Simulation summary

formula; case; method; remark; base-10 logarithm of the desorption rate constant in s⁻¹ at 200 °C; base-10 logarithm of the desorption rate constant in s⁻¹ at 300 °C; base-10 logarithm of the desorption rate constant in s⁻¹ at 400 °C
CH2CH2CH2CHCH ring adsorbed on Co(0001); -; detailed balance with unit sticking on optB88-vdW//rev-vdW-DF2; the same calculation in rev-vdW-DF2 missed its lab check on binding energies; 6.5; 8.4; 9.7
HMe-amd adsorbed on Ir(111); HMe-amd: N,N'-dimethylacetamidine; detailed balance with unit sticking on r2SCAN+rVV10//rev-vdW-DF2; the same calculation in rev-vdW-DF2 missed its lab check on binding energies; -6.9; -2.1; 1.2
Al(Me-amd)I2 adsorbed on Al/Co-terminated CoAl(110); Me-amd: N,N'-dimethylacetamidinate; detailed balance with unit sticking on optB88-vdW//rev-vdW-DF2; "the same calculation in rev-vdW-DF2 missed its lab check on binding energies; an adsorbate has partly split"; -16.7; -10.6; -6.4
AlH(CH3)2 adsorbed on Al/Ir-terminated IrAl(110); -; detailed balance with unit sticking on rev-vdW-DF2; "this method missed its lab check on binding energies; a bond is so stretched that an adsorbate may be little more than its pieces"; -12.7; -7.6; -4.0
BH2F on Mo(111); -; detailed balance with unit sticking on r2SCAN+rVV10//rev-vdW-DF2; the same calculation in rev-vdW-DF2 missed its lab check on binding energies; -6.8; -2.7; 0.2
Pt(CH2CHCH2)2 adsorbed on Si-terminated PtSi(011) (axes b < a < c); -; detailed balance with unit sticking on RPBE//rev-vdW-DF2; the same calculation in rev-vdW-DF2 missed its lab check on binding energies; -7.1; -2.8; 0.2
AlH2I* on Al-terminated RuAl(100); -; detailed balance with unit sticking on rev-vdW-DF2; this method missed its lab check on binding energies; -9.1; -4.4; -1.2
Ru(Me-amd)2(CO)2 adsorbed on Ru(10-15); Me-amd: N,N'-dimethylacetamidinate; detailed balance with unit sticking on RPBE//rev-vdW-DF2; "the same calculation in rev-vdW-DF2 missed its lab check on binding energies; some starts fell apart, so it may be short-lived"; 5.2; 8.7; 11.1
H2O* on Si-terminated t-MoSi2(112); -; detailed balance with unit sticking on rev-vdW-DF2; this method missed its lab check on binding energies; 11.1; 11.7; 12.1
AlH(CH3)2(ads) on Al-terminated CuAl2(001), θ phase; -; detailed balance with unit sticking on rev-vdW-DF2; this method missed its lab check on binding energies; 1.5; 4.2; 6.0
Al(N(CH3)2)Cl2 adsorbed on Al/Sc-terminated Al3Sc(111); -; detailed balance with unit sticking on RPBE//rev-vdW-DF2; the same calculation in rev-vdW-DF2 missed its lab check on binding energies; 10.2; 11.6; 12.5
CH3CCH* on Si-terminated Mo5Si3(110); -; detailed balance with unit sticking on rev-vdW-DF2; this method missed its lab check on binding energies; -9.5; -4.8; -1.4
WBr5* on Si-terminated t-WSi2(112); -; detailed balance with unit sticking on RPBE//rev-vdW-DF2; the same calculation in rev-vdW-DF2 missed its lab check on binding energies; 0.5; 3.6; 5.7
(CH3)2NNH2 on Ni(111); -; detailed balance with unit sticking on r2SCAN+rVV10//rev-vdW-DF2; the same calculation in rev-vdW-DF2 missed its lab check on binding energies; 1.2; 4.0; 6.0
AlCl on Rh(211); -; detailed balance with unit sticking on optB88-vdW//rev-vdW-DF2; the same calculation in rev-vdW-DF2 missed its lab check on binding energies; -25.6; -18.4; -13.4
CH3NH2 adsorbed on the Si-terminated TiSi(210) surface (b < c < a); -; detailed balance with unit sticking on optB88-vdW//rev-vdW-DF2; the same calculation in rev-vdW-DF2 missed its lab check on binding energies; 2.4; 4.8; 6.5
Ti(N(CH3)2)4 adsorbed on Si-terminated C49-TiSi2(021) (axes a < c < b); -; detailed balance with unit sticking on rev-vdW-DF2; this method missed its lab check on binding energies; 6.2; 9.2; 11.3
SiH2Cl2 on the mixed silicon/titanium-terminated Ti5Si3 (0001) surface; -; detailed balance with unit sticking on RPBE//rev-vdW-DF2; "the same calculation in rev-vdW-DF2 missed its lab check on binding energies; its magnetic state may differ from rev-vdW-DF2's; the program warned about an electronic state; some starts fell apart, so it may be short-lived"; -0.1; 2.9; 5.0
SiF4 on the mixed cobalt/silicon-terminated CoSi2 (110) surface; -; detailed balance with unit sticking on r2SCAN+rVV10//rev-vdW-DF2; the same calculation in rev-vdW-DF2 missed its lab check on binding energies; 12.1; 12.4; 12.7
RuO4 adsorbed at the Ru/Si-terminated (110) face of CsCl-type RuSi; -; detailed balance with unit sticking on rev-vdW-DF2; this method missed its lab check on binding energies; -32.5; -23.8; -17.7
HCHO on W(110); -; detailed balance with unit sticking on r2SCAN+rVV10//rev-vdW-DF2; the same calculation in rev-vdW-DF2 missed its lab check on binding energies; -12.6; -7.4; -3.8
CH3C(CH2)CH3 adsorbed on N/Ti-terminated TiN(100); -; detailed balance with unit sticking on r2SCAN+rVV10//rev-vdW-DF2; the same calculation in rev-vdW-DF2 missed its lab check on binding energies; 8.6; 9.9; 10.7
SiI3CH2CHCH2 adsorbed on the (010) surface of NiSi with mixed Ni/Si termination (lattice parameters b < a < c); -; detailed balance with unit sticking on optB88-vdW//rev-vdW-DF2; the same calculation in rev-vdW-DF2 missed its lab check on binding energies; -4.1; 0.1; 3.1
SiH3Cl adsorbed on Ni-terminated δ-Ni2Si(100) (axes b < a < c); -; detailed balance with unit sticking on r2SCAN+rVV10//rev-vdW-DF2; the same calculation in rev-vdW-DF2 missed its lab check on binding energies; -5.4; -1.6; 1.1
atomic Br adsorbed on Si-terminated NbSi2(10-12); -; detailed balance with unit sticking on RPBE//rev-vdW-DF2; the same calculation in rev-vdW-DF2 missed its lab check on binding energies; -14.5; -9.5; -6.0
O2 on the mixed hafnium/nitrogen-terminated HfN (100) surface; -; detailed balance with unit sticking on rev-vdW-DF2; "this method missed its lab check on binding energies; the program warned about an electronic state"; -27.1; -19.5; -14.1
SiO* on Al-terminated Al3Ta(110); -; detailed balance with unit sticking on r2SCAN+rVV10//rev-vdW-DF2; the same calculation in rev-vdW-DF2 missed its lab check on binding energies; -9.7; -5.1; -2.0
AlCl on the mixed aluminum/rhodium-terminated RhAl (110) surface; -; detailed balance with unit sticking on r2SCAN+rVV10//rev-vdW-DF2; the same calculation in rev-vdW-DF2 missed its lab check on binding energies; -21.3; -14.8; -10.3
AlH2I on the mixed aluminum/nickel-terminated NiAl (110) surface; -; detailed balance with unit sticking on rev-vdW-DF2; this method missed its lab check on binding energies; -4.1; -0.4; 2.2
SiH2Br2* on Si-terminated Mo3Si(110); -; detailed balance with unit sticking on optB88-vdW//rev-vdW-DF2; "the same calculation in rev-vdW-DF2 missed its lab check on binding energies; some starts fell apart, so it may be short-lived"; 0.9; 3.7; 5.7
NO* on Al-terminated Al3Ti(110); -; detailed balance with unit sticking on r2SCAN+rVV10//rev-vdW-DF2; the same calculation in rev-vdW-DF2 missed its lab check on binding energies; -14.5; -9.0; -5.1